DFT results

α-quartz SiO2, substitutional B impurity at the Si site next to the Na interstitial, charge -1, spin 1/2, about C1 symmetry, nucleus: Na with 6 O at 2.14 to 2.49 Å, part of the defect, 3.02 Å from the atom with the most spin | DD-PBE0 on HSE06 geometries (remark: this charge is never the stable one; the isotropic part lacks core polarization) | isotropic ²³Na hyperfine coupling a: 4.39 MHz | axial ²³Na hyperfine coupling b (A∥ = a + 2b): 0.54 MHz